DFT results

We ran a mean-field microkinetic model on r2SCAN+rVV10//rev-vdW-DF2 (worse than guessing on published processes) on thermal atomic layer deposition of TiSi2 on the Si-terminated (111) surface of C54-TiSi2 by sequential exposure to Ti(C6H6)2, SiCl4 and H2 (doses: 10 Pa for 2 s then 100 Pa for 10 s then 100 Pa for 10 s, with 5 s purges) (remark: this model missed its lab check; the model has no sink for the precursor's carbon, so any that stays limits growth; saturation is unsure, as dense layers rebuild the surface; no growth of TiSi2, with solid TiC favoured; that may be false, as this functional puts deposition too far uphill) and found that its net Si growth per cycle (300 °C) is 0.076 atoms/nm² and its net Ti growth per cycle (300 °C) is 0.074 atoms/nm². When thermal ALD of TaSi2 on Si-terminated TaSi2(10-12) from Ta(CH3O)5, then SiH2I2 (doses: 10 Pa for 2 s then 100 Pa for 10 s, with 5 s purges) is calculated with a mean-field microkinetic model on r2SCAN+rVV10//rev-vdW-DF2 (worse than guessing on published processes) (remark: this model missed its lab check; growth from the precursor alone may be false; the model has no sink for the precursor's carbon, so any that stays limits growth; saturation is unsure, as dense layers rebuild the surface; no growth of TaSi2, with solid SiO2 favoured; that may be false, as this functional puts deposition too far uphill; not yet steady), the net Si growth per cycle (100 °C) is 0.00 atoms/nm², the net Ta growth per cycle (100 °C) is 0.00 atoms/nm², the net Si growth per cycle (400 °C) is 0.021 atoms/nm² and the net Ta growth per cycle (400 °C) is 0.010 atoms/nm². We ran a mean-field microkinetic model on r2SCAN+rVV10//rev-vdW-DF2 (worse than guessing on published processes) on thermal-mode ALD of WSi2, step 1 WOCl4, step 2 SiH3Cl, on the Si-terminated tetragonal WSi2(112) growth surface (doses: 10 Pa for 2 s then 100 Pa for 10 s, with 5 s purges) (remark: this model missed its lab check; some by-products' volatility is assumed; saturation is unsure, as dense layers rebuild the surface; no growth of WSi2, with solid SiO2 favoured; that may be false, as this functional puts deposition too far uphill) and found that its net Si growth per cycle (100 °C) is 0.00 atoms/nm², its net W growth per cycle (100 °C) is 0.00 atoms/nm², its net Si growth per cycle (300 °C) is 0.00 atoms/nm², its net W growth per cycle (300 °C) is 0.00 atoms/nm², its net Si growth per cycle (400 °C) is 0.00 atoms/nm² and its net W growth per cycle (400 °C) is 0.00 atoms/nm².